Simulation summary

According to GFN1-xTB (tight binding), CuPt-ordered GaInP$_2$ (-3.6% biaxial strain in the (10-10) plane) has a minimum optical phonon frequency ω$_{min}$ at the Γ point (imaginary modes negative) of 40.61 1/cm.

According to PBE, a sheet of ZrS2 has a minimum optical phonon frequency ω$_{min}$ at the Γ point (imaginary modes negative) of 144.8 1/cm.

According to SevenNet-l3i5+D3(BJ) (machine-learned potential), RbLiFBr (space group R3m) has a minimum optical phonon frequency ω$_{min}$ at the Γ point (imaginary modes negative) of -69.05 1/cm.

At the PBEsol level, antiperovskite CdCNi$_3$ shows a minimum optical phonon frequency ω$_{min}$ at the Γ point (imaginary modes negative) of 126.8 1/cm.

According to PET-OMat-S (machine-learned potential), SnW$_4$V$_4$Si$_3$ (space group P$\bar{4}$3m) has a minimum optical phonon frequency ω$_{min}$ at the Γ point (imaginary modes negative) of -121.6 1/cm.

According to PBE, alpha-Mg (at 8 GPa) has a minimum optical phonon frequency ω$_{min}$ at the Γ point (imaginary modes negative) of 159.6 1/cm.

At the PET-OMat-S (machine-learned potential) level, GaAlP2 (space group P3m1) shows a minimum optical phonon frequency ω$_{min}$ at the Γ point (imaginary modes negative) of 87.54 1/cm.

According to PET-OMAD-S (machine-learned potential), AlSc$_2$InN$_4$ (space group P2/m) has a minimum optical phonon frequency ω$_{min}$ at the Γ point (imaginary modes negative) of 152.9 1/cm.

At the PET-MAD-S 1.6 (machine-learned potential) level, D022 VAl3 (space group I4/mmm) (+3.6% biaxial strain in the (001) plane) shows a minimum optical phonon frequency ω$_{min}$ at the Γ point (imaginary modes negative) of 244.1 1/cm.

At the LDA level, Ga$_2$InSbAs$_2$ (space group P3m1) shows a minimum optical phonon frequency ω$_{min}$ at the Γ point (imaginary modes negative) of 40.28 1/cm.

According to PET-OMat-S (machine-learned potential), Ru$_2$LaSi$_2$ (space group I4/mmm) has a minimum optical phonon frequency ω$_{min}$ at the Γ point (imaginary modes negative) of 117.0 1/cm.

According to vdW-DF-cx, GaInSc$_2$S$_6$ (space group R3) has a minimum optical phonon frequency ω$_{min}$ at the Γ point (imaginary modes negative) of 71.31 1/cm.